| Crystal | Case | Functional | Shortest hydrogen bond (N-H···N, from the surface's H to the acceptor) [Å] | Largest change in C-N bond length on adsorption [Å] |
|---|---|---|---|---|
| aniline adsorbed on AlN(10-10), with one F on each top Al and one H on each top N | molecularly adsorbed at 1.08 per nm² | r2SCAN+rVV10 | 2.00 | 0.022 |